r2SCAN, for the best-conducting or the mean polarisation predicts that ordered Hf0.75Ti0.25C [R-3m, rhombohedral] (remark: above a zero of ε1 at 1.07 eV that is too damped to count) has a lowest plasmon energy (best-conducting or mean polarization) of 21.79 eV. DFT (r2SCAN) predicts that a (001)-oriented Re2Ho2C3 surface [C2/m, monoclinic] has a work function φ of 4.5 eV. r2SCAN, for the best-conducting or the mean polarisation gives Al3Ca2Ge [Cm, monoclinic] (remark: above a zero of ε1 at 0.83 eV that is too damped to count) a lowest plasmon energy (best-conducting or mean polarization) of 13.50 eV. Boltzmann equation in r2SCAN gives ScSe2 [C2/m, monoclinic] a coherence fraction κ_C/(κ_P + κ_C) at 300 K from r2SCAN BTE calculations of 2.21 %, a κ_ph anisotropy (most conductive over least conductive direction) at T = 300 K in r2SCAN of 2.73, a minimum over directions of the r2SCAN lattice thermal conductivity (LTC) at 300 K of 2.80 W/m·K, a mode-averaged phonon linewidth normalized by frequency at 300 K with the r2SCAN meta-GGA of 1.5 % and a r2SCAN BTE lattice thermal conductivity at 300 K, averaged over x, y and z of 5.76 W/m·K.